Calculated properties

antiperovskite Ca3SnO (Pm-3m), -4.5% uniaxial strain along [111]; CHGNet 0.3.0 (machine-learned potential) (remark: without LO-TO splitting); highest zone-center phonon frequency 178 cm-1
cubic Fe1 Ga1 Mn1 Ni1 (F-43m), 10 GPa; r2SCAN meta-GGA; density of states within about 0.2 eV of the Fermi level 0.517 states/eV per atom; mean Fermi velocity 2.074 10⁵ m/s; spin polarisation near the Fermi level 72.77 %; largest spin moment on one atom 3.049 μB
trigonal N1 Ti2 (P-3m1), in the Hf2N lattice; MACE-MPA-0 (machine-learned potential); lowest optical phonon at the zone centre (negative if imaginary) 129.5 cm⁻¹
tetragonal Pb4 S1 Se2 Te1 (P4/mmm), biaxial ε∥ = +1%, (001) plane; DFT (PBEsol) (remark: without LO-TO splitting); highest zone-center phonon frequency 183 cm-1